DFT results

- orthorhombic palladium sulfide Pd3S (No. 63), ε_[100] = -3%, uniaxial: r²SCAN longest distance from S to its first shell of neighbours 2.344 Å, mean transverse strain 1.420 %
- Ca4GeTe2S3 (C2), -0.8% uniaxial strain along [100]: HSE06 longest distance from S to its first shell of neighbours 3.058 Å, mean transverse strain 0.164 %
- alpha-AgSbS2 (No. 15), -2.4% isotropic strain within the (100) plane: r²SCAN longest distance from S to its first shell of neighbours 2.635 Å, strain normal to the (100) plane 2.626 %
- monoclinic S (No. 14), -2.4% isotropic strain within the (100) plane: r²SCAN+D3(BJ) longest distance from S to its first shell of neighbours 2.195 Å, strain normal to the (100) plane 2.759 %
- orthorhombic Ag2SnS2Te (No. 36): HSE06 longest distance from S to its first shell of neighbours 2.580 Å
- Sn4Ge4SeSTe6 (P-1), -1.2% biaxial strain in the (001) plane: r²SCAN longest distance from S to its first shell of neighbours 3.157 Å, strain normal to the (001) plane 0.675 %
- monoclinic lithium sulfide LiS8 (No. 8), P = 1.5 GPa: r²SCAN longest distance from S to its first shell of neighbours 1.900 Å, change in volume -6.329 %
- orthorhombic SiS2 (No. 72): HSE06+D3 longest distance from S to its first shell of neighbours 2.126 Å
- PbCd3S4 (Pm), +1.5% biaxial strain in the (001) plane: HSE06 longest distance from S to its first shell of neighbours 2.939 Å, strain normal to the (001) plane -2.033 %
- monoclinic magnesium mercury sulfide MgHg2S3 (No. 9), ε_[010] = +1.2%, uniaxial: HSE06 longest distance from S to its first shell of neighbours 2.571 Å, mean transverse strain -0.418 %
- Pb5SO8 (P21/c), +1% biaxial strain in the (001) plane: PBEsol longest distance from S to its first shell of neighbours 1.501 Å, strain normal to the (001) plane -0.823 %
- monoclinic ordered Sn0.75Si0.25SSe (No. 10), +1.5% isotropic strain within the (100) plane: HSE06+D3 longest distance from S to its first shell of neighbours 2.584 Å, strain normal to the (100) plane -1.146 %
- monoclinic C34H22S4 (No. 12), P = 1 GPa: rVV10 longest distance from S to its first shell of neighbours 1.763 Å, change in volume -6.738 %
- C3S8 (P-1), at 2 GPa: r²SCAN+D3(BJ) longest distance from S to its first shell of neighbours 2.067 Å, change in volume -10.23 %
- orthorhombic ordered Cd0.6Hg0.4S (No. 44): HSE06 longest distance from S to its first shell of neighbours 2.566 Å
- triclinic C17H22O5S (No. 1): rVV10 longest distance from S to its first shell of neighbours 1.854 Å
- monoclinic BaSrGeS4 (No. 11), ε_[100] = -0.8%, uniaxial: HSE06 longest distance from S to its first shell of neighbours 2.211 Å, mean transverse strain 0.199 %
- monoclinic Cs2SiS3 (No. 12), ε_[100] = +2%, uniaxial: HSE06 longest distance from S to its first shell of neighbours 2.197 Å, mean transverse strain -0.416 %
- monoclinic C4S6 (No. 14), -1% isotropic strain within the (010) plane: HSE06+D3 longest distance from S to its first shell of neighbours 1.723 Å, strain normal to the (010) plane 1.117 %
- triclinic ordered Zn0.4Cd0.6Se0.1S0.1Te0.8 (No. 1), +0.5% isotropic strain within the (001) plane: r²SCAN longest distance from S to its first shell of neighbours 2.604 Å, strain normal to the (001) plane -0.547 %
- C5H4Br2OS2 (C2/c), at 2 GPa: r²SCAN+D3(BJ) longest distance from S to its first shell of neighbours 1.764 Å, change in volume -10.65 %
- triclinic Se2S (No. 1): HSE06+D3 longest distance from S to its first shell of neighbours 2.190 Å
- orthorhombic Ba2HfSTe2Se (No. 71), +1.6% isotropic strain within the (010) plane: HSE06 longest distance from S to its first shell of neighbours 2.522 Å, strain normal to the (010) plane -0.743 %
- monoclinic ordered PbS0.625Se0.125Te0.25 (No. 10), ε_[001] = +3%, uniaxial: HSE06 longest distance from S to its first shell of neighbours 3.097 Å, mean transverse strain -0.928 %